DFT results

r²SCAN run on intermetallic Mg2Cu2AgZn5 (space group P4/mbm, #127) finished: nearest neighbours (Cu–Zn) = 2.43 Å, nearest neighbours (Mg–Cu) = 2.55 Å, nearest neighbours (Ag–Zn) = 2.77 Å
r²SCAN run on Rh5Pt (space group Cmmm) finished: nearest neighbours (Rh–Rh) = 2.66 Å, nearest neighbours (Rh–Pt) = 2.70 Å
r²SCAN run on calcium gold fluoride CaAu2F8 (space group Pnnm, #58) finished: nearest neighbours (Au–F) = 1.93 Å, nearest neighbours (Ca–F) = 2.29 Å
r2SCAN+rVV10 run on SbICl8 (space group P41, #76) finished: nearest neighbours (I–Cl) = 2.34 Å, nearest neighbours (Sb–Cl) = 2.35 Å